low-density non-crystalline InGaZnO4 (mass density 4.75 g/cm³), In atom (neighbours O at 2.05, 2.09, 2.09 and 2.15 Å; H at 1.85 Å; nearest metal Ga at 2.91 Å; 1.85 Å from the defect) at interstitial H (charge 0; as H on metal; nearest metals In at 1.8 Å, Ga at 3.0 Å, Ga at 3.6 Å, Zn at 3.6 Å and Zn at 4.3 Å); HSE06 on r²SCAN geometries (remark: a learned potential made the glass; the structure isn't a minimum in HSE06; this method's Ga and In couplings were 30 to 70% too small in two measured radicals; the isotropic part lacks core polarization; this form is never the stable one in HSE06); isotropic ¹¹⁵In HFCC: -950 MHz; smallest-magnitude principal value of the ¹¹⁵In hyperfine tensor: -902 MHz; ¹¹⁵In hyperfine interaction along the principal axis of second-strongest coupling: -957 MHz; largest-magnitude principal value of the ¹¹⁵In hyperfine tensor: -989 MHz